Task: estimate the PW91 result for VSi5C6 (space group P-4m2, #115) (external pressure of 2.5 GPa).
Answer: N(E) within ~0.4 eV of EF 0.198 states/eV per atom

Task: estimate the WC result for Ba5Bi3 (space group P63/mcm, #193) (under uniaxial strain of -1% in the [1-100] direction) (remark: doubtful).
Answer: N(E) within ~0.4 eV of EF 0.367 states/eV per atom

Experiment gives CoO (NaCl type) an ordered moment of 3.8 μB (for Co, low temperature, type 2 structure, moment 11.5 deg from [001], neutron diffraction).
Task: estimate the DFT (PBEsol) result for cobalt monoxide (space group Cmc21, #36).
Answer: N(E) within ~0.4 eV of EF 0.825 states/eV per atom and max. atomic spin moment ms 2.075 μB

Q: What does GFN1-xTB (tight binding) give for spinel MgTi2O4 (biaxial ε∥ = -2.4%, (001) plane)?
A: The N(E) within ~0.4 eV of EF is 0.934 states/eV per atom, the strain energy is 2.765 meV atom⁻¹ and the mean in-plane normal stress in the tension-positive convention is -2.389 GPa.

Q: What does DFT-LDA give for Hf4S5SeTe2 (space group P3m1, #156) (external pressure of 2 GPa)?
A: The N(E) within ~0.4 eV of EF is 0.459 states/eV per atom.

Task: estimate the r2SCAN+D3(BJ) result for 1T'-molybdenum ditelluride.
Answer: N(E) within ~0.4 eV of EF 0.302 states/eV per atom

Task: estimate the DFT (PBE) result for In5GaN3As3 (space group Cm).
Answer: N(E) within ~0.4 eV of EF 0.068 states/eV per atom

Task: estimate the r2SCAN+D3(BJ) result for Hf2ZrTaSe8 (space group P2/m, #10) (+1% strain along the [010] axis, no transverse cell relaxation) (remark: doubtful).
Answer: N(E) within ~0.4 eV of EF 0.246 states/eV per atom

Q: What does DFT (PBE) give for AuAg9InSb (space group Pm, #6)?
A: The N(E) within ~0.4 eV of EF is 0.264 states/eV per atom.

Q: What does DFT-LDA give for SrNiO2 (space group Cmcm, #63) (moments aligned ferromagnetically)?
A: The N(E) within ~0.4 eV of EF is 0.441 states/eV per atom, the spin polarization near the Fermi level is -18.89 % and the max. atomic spin moment ms is 0.275 μB.

Q: What does DFT (PBEsol) give for Ta3NbN4 (space group C2/c, #15)?
A: The N(E) within ~0.4 eV of EF is 0.172 states/eV per atom and the energy relative to the Imm2 ordering is -0.685 meV atom⁻¹.

Task: estimate the DFT-LDA result for ZrTiSi4 (space group Pmmn, #59) (biaxial ε∥ = +1%, (010) plane).
Answer: N(E) within ~0.4 eV of EF 0.270 states/eV per atom, strain energy 2.399 meV atom⁻¹ and mean in-plane normal stress in the tension-positive convention 2.594 GPa